DFT results

When RuMn2Si (F-43m) is calculated with r²SCAN, the magnetic moment is 0.0 μB per atom.
When CaCu5-type Fe5Gd is calculated with r²SCAN, the site-projected magnetic moment of Gd is -7.41 μB.
When AgB2S4O16 (P-1) is calculated with r²SCAN, the magnetization is 0.039 T.
When GaCeRbS4 (P21/m) is calculated with HSE06, the computed minimum direct energy gap is 1.31 eV and the computed Eg^SOC is 1.21 eV.